AlLuO3 [P3m1]; HSE06 hybrid DFT; calculated direct gap E_g,dir 4.897 eV
Pd3Nb2Se8 [Pbam]; GGA-PBEsol; lattice constant a 10.75 Å; lattice constant b 15.05 Å; unit-cell edge length c 3.546 Å; crystallographic density D_x 6.579 g/cc; average distance from each atom to its closest neighbor 2.467 Å; smallest first-neighbour distance of palladium 2.423 Å
SrCaCu2O4 [P4/mmm]; GGA-PBE; volume per atom 13.0 Å^3/atom
Mn2S3 [R-3c]; revTPSS; density of states N(E) averaged over approximately E_F ± 0.2 eV 0.493 states/eV per atom; largest single-site spin moment (m_max) 2.292 μB
Ru [Im-3m]; LDA (VWN); density of states N(E) averaged over approximately E_F ± 0.2 eV 1.875 states/eV per atom; average Fermi velocity 3.812 10⁵ m/s
Sn2ZrTiO6 [Amm2], +0.75% (001) biaxial strain; r2SCAN meta-GGA; longest Sn bond length in the first coordination shell 2.576 Å; lattice strain Δd/d_0 of the (001) planes -0.763 %
HfO2 [C2/m], +0.8% (100) biaxial strain; GLLB-SC; electron effective mass 2.28 m₀
CuAsBr4 [C2/m], at 0.5 GPa; MACE-MPA-0+D3(BJ) (machine-learned potential); volume per atom 25.5 Å^3/atom
Al3As2Sb [P3m1], +1% (0001) biaxial strain; r2SCAN meta-GGA; electron effective mass 0.21 m₀
LiScSTe [Pmm2], (001) in-plane biaxial strain of -3%, no out-of-plane cell relaxation; GGA-PBEsol; lowest zone-center optical phonon frequency (negative if imaginary) 89.30 1/cm
rock-salt ScS [Fm-3m]; GGA-PBEsol; crystallographic density D_x 3.738 g/cc; average distance from each atom to its closest neighbor 2.577 Å; lattice constant a 5.153 Å; average of the 6 shortest interatomic distances from the S site 2.577 Å; vs expt.: density 3.59 g/cm³ (pycnometry), a = 5.192 Å (NaCl type)
Pt7NiGe2Si6 [Pm], +1.6% uniaxial strain along [100]; PW91; density of states N(E) averaged over approximately E_F ± 0.4 eV 0.268 states/eV per atom
BaSrTi2O6 [P4/mmm], applied [110]–[001] shear of +3%; r2SCAN meta-GGA (remark: doubtful: the result may have an error that comes from the set-up or the analysis); electron effective mass 0.63 m₀
BaHfSi3O9 [P-6c2], +1.6% biaxial strain in the (0001) plane; HSE06@PBE; calculated direct gap E_g,dir 6.466 eV
CuPt-ordered InAs0.5Sb0.5 [R3m], -0.8% (11-20) biaxial strain; DFT-LDA; volume per atom 30.6 Å^3/atom
ordered Ba0.5Ca0.5F2 [R-3m], fixed SrCaF4 cell; GGA-PBE; calculated energy gap 6.94 eV